Computed values

a freestanding ZrO2 membrane with (001) faces and 6 cation layers, derived from the polar oIII polymorph (Pca2_1) (polar axis c, 1 by 2 cell, positive face plus 2 OH⁻, negative face plus 2 H⁺, Nb for Zr (1) and N for O (1) per 53 Å² cell, middle-layer dopants) was studied in r2SCAN on r2SCAN+rVV10 geometries (remark: not checked against measurements), where its Nb incorporation energy from monoclinic NbON with monoclinic ZrO2 formed equals 0.489 eV per Nb.